{"formula": "MgPdAu", "sg": "P63/mmc", "xc": "r²SCAN", "CIELAB lightness L*": 83, "CIELAB a*": 1, "b*": 4, "C*": 4}
{"formula": "CaSc3Ag4", "sg": "P4/mmm", "xc": "r²SCAN", "CIELAB lightness L*": 72, "CIELAB a*": 3, "b*": 8, "C*": 9}
{"formula": "YCo₂AlC", "sg": "Cmcm", "xc": "r²SCAN", "CIELAB lightness L*": 76, "CIELAB a*": 0.00, "b*": 2, "C*": 2}
{"formula": "La₁₀Sn₃P₃", "sg": "P6̄2m", "xc": "r²SCAN", "CIELAB lightness L*": 72, "CIELAB a*": 3, "b*": 1, "C*": 3}
{"formula": "Zr₂Rh₅Si", "sg": "Pbam", "xc": "r²SCAN", "CIELAB lightness L*": 79, "CIELAB a*": 0.00, "b*": 1, "C*": 1}
{"formula": "MgRh2Zn6", "sg": "C2/m", "xc": "r²SCAN", "CIELAB lightness L*": 79, "CIELAB a*": 0.00, "b*": 4, "C*": 4}
{"formula": "Y₂CoPtSi₄", "sg": "Amm2", "xc": "r²SCAN", "CIELAB lightness L*": 73, "CIELAB a*": -3, "b*": 1, "C*": 3}
{"formula": "ScHfSi4", "sg": "Amm2", "xc": "r²SCAN", "CIELAB lightness L*": 79, "CIELAB a*": 0.00, "b*": 4, "C*": 4}
{"formula": "VMnFe₄Si₂", "sg": "R3̄m", "xc": "r²SCAN", "CIELAB lightness L*": 80, "CIELAB a*": 1, "b*": -4, "C*": 4}
{"formula": "La5Zn2Ga5", "sg": "C2/m", "xc": "r²SCAN", "CIELAB lightness L*": 78, "CIELAB a*": -1, "b*": 1, "C*": 1}
{"formula": "Pd4Pt4Cu", "sg": "I4/mmm", "xc": "r²SCAN", "CIELAB lightness L*": 88, "CIELAB a*": 0.00, "b*": 4, "C*": 4}
{"formula": "CaZn₂Al", "sg": "Cmcm", "xc": "r²SCAN", "CIELAB lightness L*": 82, "CIELAB a*": 6, "b*": -3, "C*": 6}
{"formula": "LiY₂Te₃", "sg": "Immm", "xc": "r2SCAN+rVV10", "CIELAB lightness L*": 54, "CIELAB a*": -2, "b*": -10, "C*": 10}
{"formula": "YHfAl", "sg": "P4/nmm", "xc": "r²SCAN", "CIELAB lightness L*": 77, "CIELAB a*": 6, "b*": 6, "C*": 8}
{"formula": "CaCuIn2", "sg": "Cmcm", "xc": "r²SCAN", "CIELAB lightness L*": 82, "CIELAB a*": -3, "b*": 0.00, "C*": 3}
{"formula": "Zr₂RhPd", "sg": "Amm2", "xc": "r²SCAN", "CIELAB lightness L*": 77, "CIELAB a*": 4, "b*": 1, "C*": 4}
{"formula": "TaRh₂Zn", "sg": "I4/mmm", "xc": "r²SCAN", "CIELAB lightness L*": 77, "CIELAB a*": -1, "b*": -1, "C*": 1}
{"formula": "Ba2LuIrO6", "sg": "Fm-3m", "xc": "r²SCAN", "CIELAB lightness L*": 54, "CIELAB a*": -10, "b*": -2, "C*": 10}
{"formula": "La₃Rh₂Zn₂Si₄", "sg": "Immm", "xc": "r²SCAN", "CIELAB lightness L*": 76, "CIELAB a*": -3, "b*": 2, "C*": 3}
{"formula": "SrCu₂SiP", "sg": "I4mm", "xc": "r²SCAN", "CIELAB lightness L*": 69, "CIELAB a*": -1, "b*": 0.00, "C*": 1}
{"formula": "TmCoIn₅", "sg": "P4/mmm", "xc": "r²SCAN", "CIELAB lightness L*": 84, "CIELAB a*": -5, "b*": 2, "C*": 5}
{"formula": "Th4Sb3N4", "sg": "Amm2", "xc": "r²SCAN", "CIELAB lightness L*": 70, "CIELAB a*": -9, "b*": 5, "C*": 11}
{"formula": "TiCoNiGe", "sg": "I4̄m2", "xc": "r²SCAN", "CIELAB lightness L*": 76, "CIELAB a*": 2, "b*": 0.00, "C*": 2}
{"formula": "Y₂NiIrAl", "sg": "Imm2", "xc": "r²SCAN", "CIELAB lightness L*": 76, "CIELAB a*": 2, "b*": 1, "C*": 2}
{"formula": "Mg₁₄CuAl", "sg": "P6̄m2", "xc": "r²SCAN", "CIELAB lightness L*": 96, "CIELAB a*": 0.00, "b*": 0.00, "C*": 0.00}
{"formula": "LaIrPdGe₂", "sg": "P4/nmm", "xc": "r²SCAN", "CIELAB lightness L*": 74, "CIELAB a*": 1, "b*": 3, "C*": 3}
{"formula": "SrLa₃Pd₈", "sg": "R3m", "xc": "r²SCAN", "CIELAB lightness L*": 76, "CIELAB a*": 3, "b*": 0.00, "C*": 3}
{"formula": "GaSn₂Sb", "sg": "I4̄2d", "xc": "r2SCAN+rVV10", "CIELAB lightness L*": 73, "CIELAB a*": -1, "b*": -3, "C*": 3}
{"formula": "ZrRu₃C", "sg": "Pm3̄m", "xc": "r²SCAN", "CIELAB lightness L*": 76, "CIELAB a*": 1, "b*": -6, "C*": 7}
{"formula": "Mg₂PdPt₆", "sg": "P4₂/mnm", "xc": "r²SCAN", "CIELAB lightness L*": 85, "CIELAB a*": 0.00, "b*": 2, "C*": 2}
{"formula": "YTi₂Pt₂", "sg": "I4/mmm", "xc": "r²SCAN", "CIELAB lightness L*": 76, "CIELAB a*": -1, "b*": 6, "C*": 6}
{"formula": "La₃Pd₄As₄", "sg": "Immm", "xc": "r²SCAN", "CIELAB lightness L*": 72, "CIELAB a*": 2, "b*": 5, "C*": 6}